Calculated properties

DFT (LDA) predicts that Cu1 Ni1 Ru2 (Pmm2) (remark: doubtful: it includes the strain energy of another functional's geometry) has a formation energy of 0.15 eV per atom.
LAK gives HgCd3Se2Te2 (Cmm2) (remark: doubtful: it includes the strain energy of another functional's geometry) a formation energy of -0.53 eV per atom.
DFT-HSE06 predicts that Cs1 K1 Li1 P1 (R3m) has a formation energy of -0.33 eV per atom.
PET-OMAD-S (machine-learned potential) predicts that As2 In4 P1 Sb1 (P-42m) has a formation energy of -0.15 eV per atom.
DFT-PBEsol gives Hg5 S2 Te4 Zn1 (P3m1) a formation energy of -0.17 eV per atom.
r²SCAN+rVV10 predicts that Mg3 Ni2 Rh1 (P4/mmm) has a formation energy of -0.21 eV per atom.
DFT-r2SCAN gives Pb2InO3F (P4/nmm) a formation energy of -1.62 eV per atom.
DFT-HSE06 predicts that ZrNbCN (P4/mmm) (remark: doubtful: it includes the strain energy of another functional's geometry) has a formation energy of -1.21 eV per atom.
DFT-r2SCAN gives C2 Ca1 Cu1 (Amm2) a formation energy of -0.05 eV per atom.
MACE-MPA-0 (machine-learned potential) gives CaPdAg4 (F-43m) a formation energy of -0.20 eV per atom.
DFT-r2SCAN gives Al2 In2 N3 Sb1 (C2) a formation energy of -0.37 eV per atom.
r²SCAN+D3(BJ) gives As1 Mg1 Se3 (R-3) a formation energy of -0.62 eV per atom.
DFT-PBEsol predicts that Cu2 Ga6 La1 Y1 (Amm2) has a formation energy of -0.55 eV per atom.
DFT (LDA) gives Li2Ba2ZrSe3S2 (C2/m) (remark: doubtful: it includes the strain energy of another functional's geometry) a formation energy of -1.71 eV per atom.
optPBE-vdW predicts that Cu2HgPbSe4 (I-42m) has a formation energy of -0.19 eV per atom.
PET-OMat-S (machine-learned potential) predicts that Rh1 S2 Te1 (C2/m) has a formation energy of -0.28 eV per atom.
vdW-DF-cx predicts that Sc2In3N5 (Imm2) (remark: doubtful: it includes the strain energy of another functional's geometry) has a formation energy of -0.92 eV per atom.
WC gives O11 P4 Pd2 S1 (P2) (remark: doubtful: it includes the strain energy of another functional's geometry) a formation energy of -1.52 eV per atom.
DFT-HSE06 predicts that ordered InAs0.25Sb0.75 (I-42m) has a formation energy of -0.25 eV per atom.
DFT-PBEsol gives In5GaAl2O12 (P1) a formation energy of -2.01 eV per atom.
MACE-MPA-0 (machine-learned potential) gives Ga2 Ge1 Te4 (C2/m) a formation energy of -0.22 eV per atom.
PET-OMAD-S (machine-learned potential) predicts that IrB2 (Pmmn) has a formation energy of -0.15 eV per atom.
DFT-r2SCAN gives ordered Ta1.75Nb0.25Mo (I4/mmm) a formation energy of -0.13 eV per atom.
DFT-PBEsol predicts that Ag1 Pt1 Ru2 (Pmmm) has a formation energy of 0.38 eV per atom.